Relaxed structures from a DFT study of interstitial Na at the Cd core of the Frank partial of interstitial type in CdTe (F-43m)

They can include metastable forms and reference structures, such as a clean host or a free molecule. Learned potentials proposed many of the starting structures, and made any amorphous part.

The defect in the dipole's cell (Cd312NaTe312, net moment 1 μB), relaxed in r2SCAN:
625
Lattice="24.1519 -24.6526 0.0031 23.9229 24.6526 -0.1369 0 0 18.5481" pbc="T T T"
Te 33.373 -8.488 -0.053
Cd 36.149 -7.939 -0.071
Te 36.075 -5.067 -0.084
Te 28.097 -4.279 -0.057
Cd 30.822 -3.387 -0.065
Te 30.844 -0.551 -0.077
Te 22.599 -0.447 -0.052
Cd 25.313 0.465 -0.062
Cd 37.298 2.411 -0.102
Te 25.326 3.32 -0.072
Te 33.553 3.585 -0.1
Cd 28.058 4.237 -0.086
Te 41.416 5.129 -0.125
Cd 35.698 5.353 -0.11
Te 19.888 7.148 -0.068
Te 28.053 7.099 -0.093
Cd 22.614 8.017 -0.082
Cd 30.713 8.145 -0.104
Te 35.991 8.102 -0.113
Cd 38.585 9.355 -0.119
Te 22.695 10.871 -0.091
Te 30.768 11.017 -0.11
Te 14.659 11.646 -0.066
Cd 25.39 11.794 -0.102
Cd 17.433 12.207 -0.077
Cd 33.292 12.363 -0.117
Te 25.436 14.639 -0.11
Te 17.4 15.037 -0.092
Cd 28.095 15.637 -0.115
Te 28.097 18.474 -0.123
Cd 25.522 -22.214 -0.002
Te 25.325 -19.395 -0.012
Cd 27.96 -18.422 -0.018
Te 20.024 -15.693 -0.008
Te 27.953 -15.606 -0.021
Cd 30.643 -14.754 -0.021
Cd 22.659 -14.65 -0.019
Te 14.705 -12.475 0.024
Te 30.65 -11.94 -0.033
Te 22.649 -11.82 -0.021
Cd 33.419 -11.337 -0.039
Cd 17.281 -11.234 0.001
Cd 25.32 -10.85 -0.03
Te 9.514 -9.455 0.013
Te 17.371 -8.393 -0.001
Cd 12.066 -8.15 0.033
Te 25.346 -8.014 -0.038
Cd 19.949 -7.153 -0.022
Cd 28.052 -7.12 -0.047
Cd 6.787 -5.102 0.026
Te 19.969 -4.295 -0.025
Cd 22.645 -3.303 -0.041
Te 6.741 -2.282 0.012
Cd 4.08 -1.391 0.006
Cd 17.072 0.324 -0.036
Te 17.04 3.336 0.013
Cd 19.769 4.263 -0.046
Te 11.88 8.562 0.022
Cd 14.719 8.779 -0.04
Te 12.239 -5.325 0.059
Cd 11.848 5.807 0.301
Te 8.117 1.559 2.018
Cd 13.693 -1.026 2.098
Cd 45.551 2.402 2.131
Te 37.403 4.481 2.142
Te 37.447 -9.053 2.24
Te 40.24 -5.783 2.219
Cd 42.992 -5.13 2.204
Te 16.016 -4.672 2.242
Te 32.179 -4.476 2.235
Te 43.099 -2.317 2.191
Cd 40.476 -1.338 2.242
Cd 8.088 -1.238 2.238
Cd 29.425 0.412 2.157
Te 40.281 1.447 2.191
Cd 5.418 2.401 2.198
Te 29.454 3.3 2.23
Te 12.884 4.112 2.237
Cd 32.124 4.369 2.235
Cd 39.972 5.772 2.202
Te 23.981 7.084 2.24
Te 32.088 7.266 2.234
Cd 26.687 8.019 2.234
Cd 34.53 8.757 2.23
Te 26.745 10.871 2.22
Te 18.661 11.09 2.241
Te 34.686 11.591 2.211
Cd 21.392 11.875 2.228
Cd 29.405 11.909 2.217
Cd 13.362 12.739 2.248
Te 21.425 14.713 2.214
Te 29.47 14.761 2.204
Cd 24.118 15.608 2.206
Cd 16.098 16.05 2.23
Cd 32.055 15.971 2.209
Te 24.122 18.441 2.189
Cd 26.775 19.42 2.193
Cd 24.141 23.228 2.18
Te 24.252 -23.253 2.275
Te 21.425 -19.438 2.312
Cd 24.048 -18.411 2.308
Te 16.032 -16.065 2.342
Te 31.947 -15.746 2.285
Te 23.986 -15.588 2.302
Cd 18.633 -14.899 2.324
Cd 26.645 -14.624 2.292
Te 34.707 -12.348 2.303
Te 18.67 -12.066 2.315
Te 26.655 -11.797 2.29
Cd 21.282 -10.923 2.3
Cd 29.358 -10.923 2.284
Te 21.319 -8.077 2.293
Te 29.387 -8.091 2.273
Cd 15.956 -7.528 2.288
Cd 32.14 -7.337 2.26
Cd 23.99 -7.08 2.282
Te 8.243 -5.852 2.323
Te 24.027 -4.233 2.271
Cd 34.977 -3.819 2.29
Cd 18.572 -3.388 2.297
Cd 26.737 -3.317 2.254
Te 2.858 -2.397 2.332
Te 18.514 -0.502 2.292
Te 26.703 -0.464 2.252
Cd 21.216 0.481 2.272
Te 21.185 3.343 2.272
Cd 23.929 4.229 2.254
Cd 15.671 4.597 2.257
Te 5.077 5.211 2.283
Cd 7.723 6.1 2.285
Te 15.863 7.514 2.266
Cd 18.615 8.231 2.25
Cd 13.301 -11.729 2.355
Te 13.438 -8.894 2.374
Cd 10.819 -4.595 2.377
Te 35.22 -0.946 2.388
Cd 10.561 9.483 2.372
Te 10.899 -1.757 2.471
Cd 37.84 2.027 3.665
Cd 41.765 2.266 4.427
Cd 11.806 5.478 4.446
Cd 44.408 -1.421 4.511
Te 30.777 -0.566 4.511
Cd 33.48 0.255 4.475
Te 4.036 1.447 4.489
Te 44.4 1.388 4.478
Cd 9.004 2.366 4.549
Te 33.557 3.292 4.501
Cd 35.821 5.076 4.506
Te 41.426 5.067 4.493
Te 35.975 7.927 4.495
Cd 38.505 9.29 4.518
Te 22.698 10.871 4.544
Te 30.77 11.014 4.543
Cd 25.391 11.804 4.537
Te 25.444 14.648 4.522
Te 17.383 15.015 4.549
Cd 28.103 15.649 4.522
Cd 20.128 15.713 4.53
Te 20.142 18.534 4.513
Te 28.125 18.489 4.502
Cd 22.829 19.413 4.513
Te 22.886 22.242 4.498
Cd 25.537 -22.235 4.557
Te 25.325 -19.411 4.619
Cd 20.107 -18.51 4.629
Cd 27.962 -18.439 4.605
Te 20.034 -15.702 4.64
Te 27.943 -15.62 4.604
Cd 30.628 -14.764 4.585
Cd 22.664 -14.646 4.624
Te 30.643 -11.948 4.6
Te 22.65 -11.816 4.621
Cd 33.404 -11.313 4.617
Cd 17.266 -11.227 4.622
Cd 25.321 -10.845 4.609
Te 33.37 -8.475 4.585
Te 17.353 -8.38 4.604
Te 25.349 -8.008 4.602
Cd 36.16 -7.986 4.571
Cd 19.944 -7.17 4.611
Cd 28.055 -7.109 4.589
Cd 6.813 -5.067 4.617
Te 36.121 -5.122 4.576
Cd 38.933 -4.837 4.562
Te 19.983 -4.309 4.595
Te 28.102 -4.263 4.576
Cd 14.706 -3.931 4.637
Cd 30.854 -3.455 4.55
Cd 22.656 -3.301 4.588
Te 6.858 -2.238 4.579
Te 39.136 -2.046 4.606
Cd 4.174 -1.371 4.617
Te 22.636 -0.444 4.582
Cd 17.121 0.421 4.619
Cd 25.358 0.466 4.589
Te 25.337 3.32 4.574
Te 16.992 3.374 4.576
Cd 28.069 4.224 4.553
Cd 19.749 4.263 4.582
Te 8.999 5.17 4.609
Te 19.884 7.146 4.571
Te 28.063 7.089 4.552
Cd 22.611 8.017 4.559
Cd 30.72 8.146 4.57
Te 11.863 8.321 4.623
Cd 14.669 8.747 4.567
Te 14.619 11.61 4.572
Cd 17.396 12.18 4.555
Cd 33.303 12.347 4.551
Te 14.711 -12.526 4.652
Te 9.515 -9.467 4.674
Cd 12.042 -8.109 4.697
Te 14.606 -1.072 4.686
Te 12.152 -5.276 4.766
Cd 36.877 -0.345 4.78
Te 11.745 1.768 4.953
Cd 11.579 -1.091 5.097
Cd 37.69 1.756 6.644
Cd 43.012 -5.154 6.848
Te 43.163 -2.349 6.848
Te 34.813 -0.98 6.765
Te 7.703 1.402 6.81
Te 40.539 1.431 6.796
Cd 45.615 2.398 6.806
Cd 32.189 4.256 6.844
Te 37.43 4.569 6.778
Cd 40.001 5.784 6.809
Te 34.713 11.507 6.843
Te 21.427 14.705 6.844
Te 29.458 14.759 6.847
Cd 24.119 15.605 6.839
Cd 32.036 15.98 6.85
Te 24.141 18.438 6.824
Cd 26.793 19.427 6.816
Cd 24.183 23.248 6.789
Te 24.333 -23.233 6.909
Te 21.415 -19.444 6.949
Te 29.227 -19.399 6.936
Cd 24.036 -18.423 6.935
Te 31.928 -15.709 6.916
Te 23.989 -15.598 6.939
Cd 18.623 -14.877 6.95
Cd 26.65 -14.644 6.93
Te 34.71 -12.396 6.912
Te 18.662 -12.045 6.944
Te 26.644 -11.815 6.927
Cd 29.344 -10.953 6.921
Cd 21.279 -10.914 6.939
Te 37.446 -9.063 6.894
Te 21.32 -8.068 6.932
Te 29.36 -8.119 6.91
Cd 32.11 -7.393 6.91
Cd 23.992 -7.068 6.919
Te 40.26 -5.792 6.881
Te 16.106 -4.75 6.936
Te 32.112 -4.534 6.887
Te 24.034 -4.219 6.911
Cd 34.892 -3.897 6.864
Cd 18.62 -3.376 6.915
Cd 26.746 -3.308 6.898
Te 2.9 -2.388 6.921
Te 18.561 -0.497 6.914
Te 26.779 -0.454 6.899
Cd 29.526 0.421 6.905
Cd 21.249 0.486 6.898
Cd 5.096 2.445 6.89
Te 21.179 3.348 6.9
Te 29.481 3.292 6.872
Cd 23.921 4.234 6.888
Cd 7.735 6.153 6.915
Te 23.981 7.087 6.878
Te 32.133 7.17 6.851
Te 15.835 7.501 6.9
Cd 26.687 8.018 6.868
Cd 18.606 8.225 6.887
Cd 34.595 8.656 6.853
Cd 10.561 9.416 6.913
Te 26.74 10.87 6.858
Te 18.652 11.081 6.871
Cd 21.385 11.867 6.858
Cd 29.399 11.907 6.863
Cd 13.357 12.733 6.896
Cd 16.097 16.044 6.875
Te 16.031 -16.051 6.965
Cd 13.31 -11.775 6.977
Te 13.455 -8.939 6.986
Cd 15.986 -7.601 6.954
Te 8.177 -5.844 6.969
Cd 8.099 -1.41 6.966
Cd 40.555 -1.361 6.956
Cd 15.931 4.552 6.965
Cd 10.706 -4.518 7.098
Te 13.004 4.735 7.104
Te 10.773 -1.75 7.612
Te 12.045 2.152 7.659
Te 14.55 -0.908 8.819
Cd 9.244 2.525 8.816
Cd 44.481 -1.406 9.14
Te 44.373 1.403 9.119
Cd 41.73 2.344 9.143
Te 41.412 5.125 9.15
Cd 22.85 19.425 9.144
Te 22.951 22.252 9.124
Te 30.648 -11.949 9.241
Cd 33.421 -11.35 9.235
Cd 25.322 -10.839 9.243
Te 33.376 -8.502 9.221
Te 25.353 -8.001 9.236
Cd 36.154 -7.936 9.203
Cd 28.059 -7.099 9.227
Te 36.108 -5.071 9.191
Cd 38.942 -4.732 9.175
Te 19.98 -4.296 9.249
Te 28.119 -4.249 9.217
Cd 14.677 -3.752 9.161
Cd 30.864 -3.419 9.208
Cd 22.657 -3.298 9.233
Te 38.932 -1.935 9.152
Te 30.981 -0.533 9.195
Te 22.639 -0.441 9.222
Cd 17.066 0.32 9.237
Cd 33.765 0.369 9.177
Cd 25.365 0.462 9.212
Cd 37.234 0.567 9.153
Te 3.971 1.431 9.247
Te 25.341 3.318 9.202
Te 33.614 3.314 9.174
Cd 28.073 4.228 9.188
Cd 19.764 4.262 9.228
Cd 35.972 4.982 9.165
Te 9.075 5.264 9.225
Te 19.88 7.146 9.206
Te 28.071 7.088 9.181
Te 36.005 7.873 9.162
Cd 22.604 8.02 9.192
Cd 30.75 8.097 9.169
Cd 14.716 8.774 9.234
Cd 38.506 9.271 9.156
Te 22.685 10.873 9.183
Te 30.782 10.977 9.164
Te 14.657 11.639 9.207
Cd 25.379 11.797 9.172
Cd 17.433 12.193 9.197
Cd 33.316 12.316 9.157
Te 25.427 14.641 9.164
Te 17.411 15.021 9.182
Cd 28.082 15.646 9.159
Cd 20.156 15.712 9.17
Te 20.172 18.529 9.156
Te 28.087 18.481 9.151
Cd 25.493 -22.224 9.273
Te 25.308 -19.402 9.262
Cd 20.11 -18.5 9.27
Cd 27.945 -18.432 9.256
Te 20.028 -15.69 9.266
Te 27.949 -15.615 9.253
Cd 30.639 -14.763 9.252
Cd 22.661 -14.646 9.255
Te 14.707 -12.537 9.299
Te 22.652 -11.815 9.253
Cd 17.267 -11.256 9.275
Te 9.523 -9.494 9.287
Te 17.375 -8.409 9.273
Cd 12.065 -8.164 9.307
Cd 19.95 -7.157 9.252
Te 12.237 -5.337 9.333
Cd 6.776 -5.095 9.3
Te 6.735 -2.277 9.286
Cd 4.073 -1.388 9.28
Te 17.036 3.333 9.287
Te 11.876 8.562 9.296
Cd 11.842 5.806 9.574
Cd 40.561 -1.356 11.342
Te 8.105 1.561 11.294
Te 43.17 -2.346 11.439
Cd 13.685 -1.03 11.367
Te 37.452 -9.061 11.508
Te 29.357 -8.113 11.549
Cd 32.111 -7.402 11.537
Te 40.265 -5.79 11.465
Cd 43.019 -5.152 11.474
Te 16.02 -4.679 11.512
Te 32.108 -4.541 11.53
Te 24.043 -4.223 11.546
Cd 34.887 -3.9 11.517
Cd 26.754 -3.31 11.54
Cd 8.08 -1.236 11.514
Te 26.786 -0.455 11.517
Cd 29.531 0.423 11.487
Cd 21.22 0.48 11.531
Te 40.548 1.436 11.499
Cd 5.403 2.397 11.473
Cd 45.554 2.407 11.453
Te 21.186 3.342 11.542
Te 29.48 3.294 11.504
Te 12.881 4.115 11.51
Cd 23.928 4.231 11.52
Cd 32.188 4.258 11.503
Cd 15.669 4.596 11.53
Te 37.432 4.564 11.548
Cd 40.004 5.776 11.496
Te 23.977 7.085 11.508
Te 32.134 7.172 11.487
Te 15.859 7.513 11.541
Cd 26.684 8.017 11.494
Cd 18.611 8.228 11.527
Cd 34.594 8.663 11.469
Te 26.741 10.87 11.487
Te 18.659 11.086 11.519
Te 34.712 11.515 11.475
Cd 21.389 11.872 11.507
Cd 29.4 11.908 11.465
Cd 13.362 12.733 11.522
Te 21.426 14.708 11.498
Te 29.465 14.761 11.468
Cd 24.116 15.606 11.485
Cd 16.103 16.046 11.491
Cd 32.051 15.969 11.463
Te 24.124 18.438 11.475
Cd 26.773 19.423 11.474
Cd 24.157 23.231 11.474
Te 24.258 -23.252 11.576
Te 21.407 -19.434 11.597
Cd 24.033 -18.42 11.585
Te 16.036 -16.059 11.612
Te 31.945 -15.749 11.56
Te 23.981 -15.595 11.576
Cd 18.63 -14.892 11.592
Cd 26.639 -14.634 11.565
Te 34.706 -12.35 11.581
Te 18.673 -12.06 11.591
Cd 13.305 -11.754 11.614
Te 26.642 -11.808 11.563
Cd 21.285 -10.917 11.573
Cd 29.344 -10.945 11.556
Te 13.443 -8.915 11.642
Te 21.326 -8.071 11.568
Cd 15.957 -7.537 11.557
Cd 23.997 -7.072 11.558
Te 8.238 -5.854 11.589
Cd 10.813 -4.595 11.644
Cd 18.573 -3.39 11.567
Te 2.871 -2.396 11.618
Te 34.792 -0.983 11.593
Te 18.517 -0.504 11.559
Te 5.071 5.208 11.556
Cd 7.717 6.097 11.559
Cd 10.558 9.481 11.648
Te 10.892 -1.757 11.742
Cd 37.693 1.747 11.66
Cd 36.877 -0.35 13.537
Te 39.137 -2.047 13.691
Cd 11.805 5.48 13.72
Cd 36.16 -7.988 13.83
Te 36.121 -5.124 13.803
Cd 38.933 -4.838 13.783
Cd 44.406 -1.421 13.782
Te 22.635 -0.445 13.838
Cd 25.357 0.465 13.822
Te 4.037 1.447 13.777
Te 44.396 1.388 13.802
Cd 9.007 2.367 13.819
Te 25.337 3.319 13.835
Te 33.556 3.292 13.846
Te 16.992 3.375 13.848
Cd 28.069 4.223 13.826
Cd 35.822 5.075 13.82
Te 41.426 5.065 13.815
Te 19.884 7.147 13.846
Te 28.062 7.088 13.807
Te 35.976 7.926 13.824
Cd 22.611 8.017 13.832
Cd 30.72 8.146 13.767
Cd 14.67 8.748 13.843
Cd 38.506 9.289 13.782
Te 22.698 10.871 13.822
Te 30.77 11.014 13.785
Te 14.619 11.611 13.848
Cd 25.391 11.804 13.807
Cd 17.396 12.18 13.831
Cd 33.303 12.347 13.771
Te 25.444 14.648 13.801
Te 17.383 15.015 13.818
Cd 28.104 15.649 13.79
Cd 20.129 15.713 13.813
Te 20.142 18.535 13.805
Te 28.125 18.489 13.779
Cd 22.829 19.413 13.795
Te 22.885 22.242 13.784
Cd 25.538 -22.236 13.857
Te 25.326 -19.411 13.894
Cd 20.106 -18.512 13.926
Cd 27.962 -18.438 13.879
Te 20.033 -15.703 13.91
Te 27.943 -15.62 13.879
Cd 30.628 -14.764 13.86
Cd 22.663 -14.646 13.898
Te 14.711 -12.526 13.927
Te 30.643 -11.948 13.873
Te 22.65 -11.817 13.895
Cd 33.404 -11.313 13.897
Cd 17.266 -11.227 13.897
Cd 25.321 -10.846 13.886
Te 9.515 -9.467 13.925
Te 33.37 -8.475 13.869
Te 17.353 -8.38 13.878
Te 25.349 -8.008 13.879
Cd 19.944 -7.17 13.885
Cd 28.054 -7.11 13.874
Cd 6.813 -5.068 13.887
Te 19.983 -4.309 13.867
Te 28.102 -4.264 13.865
Cd 14.706 -3.932 13.903
Cd 30.854 -3.456 13.865
Cd 22.656 -3.301 13.86
Te 6.858 -2.238 13.859
Cd 4.175 -1.371 13.909
Te 30.773 -0.566 13.884
Cd 33.476 0.257 13.887
Cd 17.12 0.42 13.885
Cd 41.759 2.263 13.881
Cd 19.749 4.263 13.852
Te 8.998 5.171 13.881
Te 11.863 8.323 13.899
Cd 12.042 -8.109 13.954
Te 12.152 -5.276 14.03
Te 14.606 -1.074 13.952
Te 11.75 1.77 14.217
Cd 11.579 -1.089 14.366
Cd 37.823 2.03 14.643
Te 35.234 -0.947 15.954
Te 40.234 -5.785 16.128
Cd 42.985 -5.132 16.117
Cd 34.98 -3.819 16.088
Te 43.089 -2.319 16.097
Cd 40.466 -1.342 16.061
Te 7.713 1.401 16.084
Te 40.265 1.442 16.107
Cd 45.609 2.39 16.125
Te 29.454 3.297 16.147
Cd 32.124 4.368 16.113
Cd 39.965 5.775 16.103
Te 23.985 7.084 16.146
Te 32.086 7.265 16.104
Cd 26.691 8.019 16.127
Cd 34.53 8.749 16.092
Te 26.745 10.871 16.125
Te 18.655 11.086 16.149
Te 34.687 11.582 16.107
Cd 21.389 11.871 16.138
Cd 29.404 11.907 16.111
Te 21.427 14.711 16.129
Te 29.463 14.759 16.111
Cd 24.12 15.607 16.119
Cd 16.093 16.048 16.136
Cd 32.04 15.983 16.104
Te 24.139 18.442 16.11
Cd 26.795 19.424 16.096
Cd 24.167 23.245 16.083
Te 24.326 -23.234 16.208
Te 21.433 -19.449 16.233
Te 29.233 -19.393 16.209
Cd 24.051 -18.416 16.212
Te 16.027 -16.06 16.235
Te 31.931 -15.705 16.191
Te 23.994 -15.592 16.213
Cd 18.625 -14.886 16.218
Cd 26.655 -14.634 16.203
Te 34.711 -12.392 16.191
Te 18.658 -12.052 16.219
Cd 13.305 -11.751 16.235
Te 26.656 -11.805 16.201
Cd 21.275 -10.92 16.212
Cd 29.358 -10.931 16.193
Te 37.442 -9.057 16.163
Te 21.313 -8.074 16.206
Te 29.389 -8.097 16.186
Cd 15.985 -7.592 16.223
Cd 32.138 -7.329 16.186
Cd 23.985 -7.076 16.195
Te 8.182 -5.841 16.236
Te 16.102 -4.742 16.207
Te 32.181 -4.469 16.181
Te 24.018 -4.229 16.186
Cd 18.617 -3.373 16.185
Cd 26.729 -3.317 16.183
Te 2.886 -2.389 16.207
Cd 8.106 -1.412 16.243
Te 18.557 -0.495 16.181
Te 26.694 -0.464 16.165
Cd 29.418 0.409 16.238
Cd 21.245 0.487 16.157
Cd 5.112 2.452 16.166
Te 21.178 3.349 16.169
Cd 23.922 4.231 16.155
Te 37.4 4.476 16.184
Cd 15.935 4.554 16.239
Cd 7.742 6.157 16.189
Te 15.839 7.504 16.176
Cd 18.611 8.229 16.163
Cd 10.563 9.419 16.19
Cd 13.358 12.739 16.17
Te 13.45 -8.918 16.254
Cd 10.712 -4.516 16.366
Te 13.007 4.737 16.376
Te 10.781 -1.747 16.883
Te 12.053 2.152 16.924
Te 14.554 -0.901 18.097
Cd 9.253 2.527 18.088
Cd 38.883 -4.846 18.45
Cd 14.679 -3.745 18.435
Te 39.089 -2.037 18.429
Cd 44.394 -1.409 18.415
Cd 36.924 -0.251 18.44
Na 33.706 0.48 18.444
Te 44.255 1.406 18.392
Cd 41.609 2.347 18.415
Cd 20.145 15.732 18.444
Te 20.145 18.554 18.43
Cd 22.831 19.434 18.418
Te 22.879 22.267 18.397
Cd 20.129 -18.5 18.543
Te 3.99 1.429 18.521
Te 9.08 5.265 18.499
